Mo (bcc) sigma-5 (310)[001] symmetric tilt boundary containing Ga, Mo substitutional site, 1.2 Å off the boundary plane, 1 solute/0.78 nm² by DFT (r2SCAN) (remark: this method missed its lab check) -> segregation energy from a substitutional site in bulk Mo (negative if bound) -0.38 eV